Calculated properties

Zr3C2As2 in P-3m1, (0001) surface by r2SCAN => work function 5.07 eV
MnAuSe2 in P6_3/mmc, no. 194, (21-30) face by r2SCAN => work function 5.21 eV
KSr2Ir6Ge2Si2As2 in I4/mmm, (001) surface by r2SCAN => work function 1.35 eV
Sc3V6C8 in P-31m, (2-1-12) surface by r2SCAN => work function 3.84 eV
TaAlSi in Fdd2, no. 43, (110) face by r2SCAN => work function 4.44 eV
Ba4Nb6O13 in I4/mmm, no. 139, (001) face by r2SCAN => work function 1.90 eV
Ta2NbW4Re2 in I4/mmm, no. 139, (001) face by r2SCAN => work function 2.67 eV
Hf3Mo2Si4 in P2_12_12_1, no. 19, (101) face by r2SCAN => work function 4.04 eV